DFT results

| Compound | Space group | Case | Theory | Remark | Result | experiment |
|---|---|---|---|---|---|---|
| Li3SnSr4 | Pmm2, orthorhombic | - | r²SCAN | doubtful: the cell isn't fully relaxed | DOS near EF (about ±0.2 eV) 0.780 states/eV per atom | - |
| CrCo2Ge | P4/mmm | - | WC | doubtful: it includes the strain energy of another functional's geometry | ΔEf -0.07 eV atom⁻¹ | - |
| AlCdRh4TiZn | P4mm, tetragonal | under uniaxial strain of +3% in the [001] direction, other dimensions fixed | r²SCAN | - | DOS near EF (about ±0.4 eV) 0.292 states/eV per atom; strain energy 9.971 meV atom⁻¹; uniaxial tensile stress (negative in compression) 7.650 GPa | - |
| monoclinic tungsten trioxide | P2_1/c, monoclinic | +3% [010]/[001] shear strain | PBEsol | - | calculated electronic band gap 1.44 eV | WO3 (P21/c): band gap 2.6 eV (n-type) |
| HCoOCl | P63mc | spins up-down-up-down | r²SCAN | - | calculated electronic band gap 0.00 eV | - |
| Fe6NSc2 | P4/mmm, tetragonal | in the Fe6Ga2N lattice | PBEsol | - | spin polarization near the Fermi level -29.90 %; largest local magnetic moment (spin contribution) 2.052 Bohr magnetons; spin-orbit-induced magnetic anisotropy energy (positive for an easy axis) 0.011 meV atom⁻¹; magneto-crystalline anisotropy energy (MAE) per volume (positive values favour an easy axis) 0.171 MJ/m³; mL (most magnetic element) 0.048 Bohr magnetons | - |
| Hf3Se5Te3Ti | P3m1, trigonal | - | r2SCAN+rVV10 | - | DOS near EF (about ±0.4 eV) 0.258 states/eV per atom | - |
| YIrAl | P-62m | on the lattice of UIrAl | PBEsol+SOC | - | DOS near EF (about ±0.2 eV) 0.725 states/eV per atom | - |
| C16H10HgN4S4 | C2 | - | LDA | - | hole effective mass (harmonic mean over directions) 8.599 mₑ | - |
| corundum-type indium oxide | R-3c, rhombohedral | under uniaxial strain of -4.5% in the [1-100] direction, other dimensions fixed | DSH | - | calculated electronic band gap 3.86 eV | unstrained In2O3 (corundum (α), R-3c): optical gap 3.7 eV |
| SSeSnZn | P6_3mc, hexagonal | -0.5% (0001) biaxial strain | rev-vdW-DF2 | - | hole effective mass (harmonic mean over directions) 0.579 mₑ; strain energy 0.323 meV atom⁻¹; mean in-plane stress σ∥ (positive = tensile) -0.411 GPa | - |
| Sc2Al3BN6 | R3 | - | SCAN+rVV10 | - | calculated electronic band gap 3.62 eV | - |
| lithium niobate-type magnesium titanate | - | under uniaxial strain of +2.25% in the [1-100] direction, other dimensions fixed | rigid-ion Morse (force field) | - | strain energy 5.316 meV atom⁻¹; uniaxial tensile stress (negative in compression) 7.177 GPa | - |
| L12 FeNi3 | Pm-3m, cubic | - | LDA | - | magnetic moment 1.14 μB per atom | saturation moment per atom 1.22 μB (single crystal, 300 K, atomically ordered, volume magnetization) |
| Ni4Pd4Pt | I4/mmm, tetragonal | - | HSE12s | doubtful: the cells may be in different spin or electronic states, so their differences needn't come from the stated change | DOS near EF (about ±0.2 eV) 0.427 states/eV per atom; spin polarization near the Fermi level -48.79 %; largest local magnetic moment (spin contribution) 1.474 Bohr magnetons | - |
| MoTaW5 | Fmm2, orthorhombic | -3% (001) biaxial strain | r²SCAN | - | calculated electronic band gap 0.00 eV | - |
| aluminum arsenate | Cmcm, orthorhombic | in the AlNbO4 lattice | sX-LDA | - | calculated electronic band gap 3.85 eV | - |
| AgCa2Ga4Pd3 | P-4m2, tetragonal | +1% (001) biaxial strain | PBEsol | doubtful | strain energy 0.473 meV atom⁻¹ | - |
| AlNi12Si3 | P4/mmm, tetragonal | under uniaxial strain of +4.5% in the [001] direction, other dimensions fixed | r²SCAN | - | DOS near EF (about ±0.4 eV) 0.785 states/eV per atom; strain energy 20.46 meV atom⁻¹; uniaxial tensile stress (negative in compression) 13.40 GPa | - |
| Ga2STe2 | Imm2, orthorhombic | -1.5% (100) biaxial strain | DSH | - | calculated electronic band gap 2.41 eV | - |
| AlClS | R3m, rhombohedral | - | HSE06+D3 | - | cell volume per atom 23.8 A^3/atom | - |
| Ca5Mn5O13 | P4/m | - | PET-OMat-S (machine-learned potential) | not the ground state | stiffness matrix element C11 156.3 GPa; stiffness matrix element C12 81.63 GPa; stiffness matrix element C13 94.06 GPa; stiffness matrix element C33 218.5 GPa; stiffness matrix element C44 70.11 GPa | - |
| O12RuY6 | R-3, rhombohedral | - | PBEsol | - | optical reflectivity at a wavelength of 589 nm 24.68 %; index of refraction at 589 nm 2.153; extinction coefficient at 589 nm 1.222; index of refraction at 193 nm 2.427; extinction coefficient at 193 nm 0.853 | - |
| Co4Cu2NiRh | P4/mmm, tetragonal | in the Ir2RhCo4Ni lattice | HLE17 | - | DOS near EF (about ±0.2 eV) 0.801 states/eV per atom; spin polarization near the Fermi level -67.74 %; largest local magnetic moment (spin contribution) 1.825 Bohr magnetons | - |
| Rh4YZnZr2 | R-3m, rhombohedral | - | MACE-MPA-0 (machine-learned potential) | - | ΔEf -0.74 eV atom⁻¹ | - |
| AlTa5 | Cmmm, orthorhombic | - | LDA | doubtful: it includes the strain energy of another functional's geometry | ΔEf -0.04 eV atom⁻¹ | - |
| HfTi2Fe3Ir3Ga3 | Imm2 | - | HSE06 | - | calculated minimum direct energy gap 1.281 eV | - |
| GaRu4Y4 | C2/m, monoclinic | - | PBEsol | - | minimum optical phonon frequency ω_min at the Γ point (imaginary modes negative) 69.79 cm⁻¹ | - |
| Co3CuPt2 | C2/m, monoclinic | - | r²SCAN | - | DOS near EF (about ±0.2 eV) 0.647 states/eV per atom; spin polarization near the Fermi level -56.09 %; largest local magnetic moment (spin contribution) 2.033 Bohr magnetons | - |
| Mn2Ti | Fd-3m, cubic | moments aligned ↑↑↓↓ | PBEsol | - | magnetic moment 0.00 μB per atom | - |
| HgPbSe2 | P-4m2, tetragonal | - | PET-OMat-S (machine-learned potential) | - | cell volume per atom 35.5 A^3/atom | - |
| CsRbLi2SiO4 | P-1 | - | PBEsol | - | effective mass of electrons 0.44 mₑ | - |